DFT results

We ran Slack's formula on r2SCAN+rVV10's elastic constants on BaTe<sub>3</sub> [P-42<sub>1</sub>m, #113] and found that its lattice thermal conductivity estimated with the Slack equation at 300 K is 3.4 W/m-K.

We ran Slack's formula on r2SCAN's elastic constants on Nb<sub>3</sub>O<sub>6</sub>Y [P-62m, #189] and found that its lattice thermal conductivity estimated with the Slack equation at 300 K is 20.5 W/m-K.

When AlF<sub>7</sub>Hf [P2<sub>1</sub>, #4] is calculated with Slack's formula on r2SCAN's elastic constants, the lattice thermal conductivity estimated with the Slack equation at 300 K is 12.2 W/m-K.

We ran Slack's formula on r2SCAN's elastic constants on GePtS [Pca2<sub>1</sub>, #29] and found that its lattice thermal conductivity estimated with the Slack equation at 300 K is 12.5 W/m-K.

In experiments on Y2O3 (Ia-3), the thermal conductivity is 13.5 W/(m K) (cubic, single crystal, 300 K). We ran Slack's formula on r2SCAN's elastic constants on cubic Y2O3 [Ia-3] and found that its lattice thermal conductivity estimated with the Slack equation at 300 K is 3.5 W/m-K.

When CoGaLa<sub>2</sub>O<sub>6</sub> [R-3, #148] is calculated with Slack's formula on PBEsol's elastic constants, the lattice thermal conductivity estimated with the Slack equation at 300 K is 1.9 W/m-K.

We ran Slack's formula on r2SCAN's elastic constants on SrUO4 [R-3m] and found that its lattice thermal conductivity estimated with the Slack equation at 300 K is 5.8 W/m-K.

When AsNiSc [F-43m, #216] is calculated with Slack's formula on r2SCAN+rVV10's elastic constants, the lattice thermal conductivity estimated with the Slack equation at 300 K is 33.9 W/m-K.